Calculated properties

Cu (space group Fm-3m), cleavage through a sheet of Zn on Cu sites in the (100) plane, 3.92 Zn per nm² or 1 per 4 primitive cells of the plane, neutral cell, cut between atomic planes 1.79 Å apart by RPBE on rescaled r2SCAN geometries (remark: not checked against measurements) -> rigid ΔW<sub>sep</sub> per Zn atom (doped minus pure crystal) -0.22 eV, critical stress σ<sub>c</sub> for rigid cleavage, estimated at the r²SCAN peak-stress opening 17.2 GPa, relative change in peak traction compared with the pure crystal, estimated at the r2SCAN peak opening -5.5 %
molybdenum (space group Im-3m), cleavage along a (100) plane doped with Zn at Mo sites, 1 Zn per 4 primitive in-plane unit cells (planar density 2.52 × 10¹⁴ cm⁻²), electrically neutral cell, fracture plane between layers initially 1.58 Å apart by r2SCAN (remark: not checked against measurements; r2SCAN probably overstates the clean faces' magnetism) -> rigid ΔW<sub>sep</sub> per Zn atom (doped minus pure crystal) -2.22 eV, maximum traction under rigid separation 39.2 GPa, relative change in cohesive strength (peak traction) vs. the pure crystal -8.5 %